Computed values

We ran PBEsol on tetragonal Ba2O6RuTi [P4/mmm, No. 123] and found that its density of states within about 0.4 eV of the Fermi level is 0.380 states/eV per atom, its spin polarisation near the Fermi level is 1.82 % and its largest spin moment on one atom is 0.162 μB.

When cubic GeMo6Si [Pm-3, No. 200] (1/1 SL) is calculated with LDA, the density of states within about 0.4 eV of the Fermi level is 0.452 states/eV per atom.

We ran LDA on orthorhombic CoCu2Ni2Rh [Pmm2, No. 25] (2/2 SL) and found that its density of states within about 0.4 eV of the Fermi level is 1.292 states/eV per atom, its spin polarisation near the Fermi level is -42.56 % and its largest spin moment on one atom is 1.643 μB.

When tetragonal Ge2SiTi [P-4m2, No. 115] (1/1 SL) is calculated with LDA, the density of states within about 0.4 eV of the Fermi level is 0.680 states/eV per atom.

When monoclinic C2GePb4Si [Pm, No. 6] (1/1 SL) is calculated with PBEsol, the density of states within about 0.4 eV of the Fermi level is 0.248 states/eV per atom.

We ran r2SCAN on trigonal SSeSn2Te2 [P3m1, No. 156] and found that its density of states within about 0.4 eV of the Fermi level is 0.340 states/eV per atom.

When hexagonal SnTi2 [P63/mmc, No. 194] is calculated with PBEsol, the density of states within about 0.4 eV of the Fermi level is 0.899 states/eV per atom.

When monoclinic AgFLi [P2/m, No. 10] (1/1 SL) is calculated with PW91, the density of states within about 0.4 eV of the Fermi level is 0.092 states/eV per atom.

We ran LDA on trigonal S3Se4Sn4Te [P3m1, No. 156] and found that its density of states within about 0.4 eV of the Fermi level is 0.167 states/eV per atom.

When hexagonal N3NbTa2 [P-6, No. 174] is calculated with LDA, the density of states within about 0.4 eV of the Fermi level is 0.122 states/eV per atom.

We ran r2SCAN on hexagonal HfN2Zr [P-6m2, No. 187] and found that its density of states within about 0.4 eV of the Fermi level is 0.249 states/eV per atom.

We ran PBEsol on monoclinic B4Fe2MnNi [Pm, No. 6] (1/1 SL) and found that its density of states within about 0.4 eV of the Fermi level is 0.584 states/eV per atom, its spin polarisation near the Fermi level is -37.15 % and its largest spin moment on one atom is 1.437 μB.

When Ti2MoWSe2S2 [P3m1] (1 + 1 superlattice) is calculated with PBE, the density of states within about 0.4 eV of the Fermi level is 0.737 states/eV per atom.

When orthorhombic Co6TaV [Cmmm, No. 65] (1/1 SL) is calculated with PW91, the density of states within about 0.4 eV of the Fermi level is 1.160 states/eV per atom, the spin polarisation near the Fermi level is -26.97 % and the largest spin moment on one atom is 0.973 μB.

When trigonal NbS3Se2Ta2Te3W [P3m1, No. 156] (1/1 SL) is calculated with rVV10, the density of states within about 0.4 eV of the Fermi level is 0.634 states/eV per atom.

When tetragonal GaGeNi6 [P4/mmm, No. 123] (2/2 SL) is calculated with LDA (remark: doubtful), the density of states within about 0.4 eV of the Fermi level is 0.800 states/eV per atom.

When In3NPSb [P3m1] is calculated with PBE+D3(BJ), the density of states within about 0.4 eV of the Fermi level is 0.211 states/eV per atom.

When HfTiGe2Si2 [F222] (1 + 1 superlattice) is calculated with revPBE, the density of states within about 0.4 eV of the Fermi level is 0.365 states/eV per atom.

When fluorite-type CoSi2 [Fm-3m] is calculated with PBEsol, the density of states within about 0.4 eV of the Fermi level is 0.349 states/eV per atom.

When Mn2CuCoSnGe [P-6m2] (1 + 1 superlattice) is calculated with PBEsol, the density of states within about 0.4 eV of the Fermi level is 0.758 states/eV per atom, the spin polarisation near the Fermi level is -24.07 % and the largest spin moment on one atom is 2.934 μB.

We ran PW91 on orthorhombic GePt2Si [Pmc21, No. 26] and found that its density of states within about 0.4 eV of the Fermi level is 0.264 states/eV per atom.

When Cd2MnNiS4 [P3m1] (1 + 1 superlattice) is calculated with PBE, the density of states within about 0.4 eV of the Fermi level is 0.382 states/eV per atom, the spin polarisation near the Fermi level is -21.65 % and the largest spin moment on one atom is 4.159 μB.

We ran RPBE on NiV2 [Fm-3m] and found that its density of states within about 0.4 eV of the Fermi level is 1.716 states/eV per atom.

We ran MS2 on TaNbN2 [P-6m2] and found that its density of states within about 0.4 eV of the Fermi level is 0.076 states/eV per atom.